First-principles data

Calculations on hexafluoroacetylacetone (enol) adsorbed on Ir(111), with a quarter layer of O in fcc hollows (2×2) (molecular adsorbate, areal density 0.98 nm⁻²) with vdW-DF2 (remark: a bond of the surface opens) yield a d_min(C_ads-O_surf) of 1.34 Å.